Simulation summary

* orthorhombic PON [I212121, orthorhombic]: r2SCAN, static, by perturbation theory powder-averaged static SHG coefficient 2.07 pm/V, largest zero-frequency second-harmonic coefficient d for co-polarized fields 2.82 pm/V
* r-BN [R3m, rhombohedral]: r2SCAN, static, by perturbation theory powder-averaged static SHG coefficient 9.57 pm/V, largest zero-frequency second-harmonic coefficient d for co-polarized fields 13.82 pm/V
* rhombohedral BaTeO3 [R3m, rhombohedral]: r2SCAN, static, by perturbation theory powder-averaged static SHG coefficient 11.68 pm/V, largest zero-frequency second-harmonic coefficient d for co-polarized fields 15.94 pm/V
* Lu(IO3)(OH)2 [P1]: r2SCAN, static, by perturbation theory powder-averaged static SHG coefficient 4.61 pm/V, largest zero-frequency second-harmonic coefficient d for co-polarized fields 9.05 pm/V
* cubic LiBH4 [F-43m, cubic]: r2SCAN, static, by perturbation theory powder-averaged static SHG coefficient 0.17 pm/V, largest zero-frequency second-harmonic coefficient d for co-polarized fields 0.23 pm/V
* tetragonal Mg3TeF4 [P-4m2, tetragonal]: r2SCAN, static, by perturbation theory powder-averaged static SHG coefficient 0.06 pm/V, largest zero-frequency second-harmonic coefficient d for co-polarized fields 0.08 pm/V
* rhombohedral ZnTiWO6 [R3, rhombohedral]: r2SCAN, static, by perturbation theory powder-averaged static SHG coefficient 20.97 pm/V, largest zero-frequency second-harmonic coefficient d for co-polarized fields 30.23 pm/V
* triclinic Li5VSi2O9 [P1, triclinic]: r2SCAN, static, by perturbation theory powder-averaged static SHG coefficient 0.91 pm/V, largest zero-frequency second-harmonic coefficient d for co-polarized fields 1.48 pm/V